At the HSE level, Os on Hf's site in monoclinic HfO2 (space group P21/c) (net spin 1 μB at charge +3 and 2 μB at charge +2) (remark: such values missed their lab check) shows an energy released on relaxing charge state +3 from the equilibrium geometry of charge state +2 to its own of 0.81 eV, a dimensionless Huang–Rhys coupling constant S for the defect relaxing in charge state +3 from its charge +2 geometry of 20, an effective mode energy in charge state +3, one-dimensional +3/+2 configuration coordinate of 32 meV, an energy released on relaxing charge state +2 from the equilibrium geometry of charge state +3 to its own of 0.89 eV, a dimensionless Huang–Rhys coupling constant S for the defect relaxing in charge state +2 from its charge +3 geometry of 22 and an effective mode energy in charge state +2, one-dimensional +3/+2 configuration coordinate of 33 meV.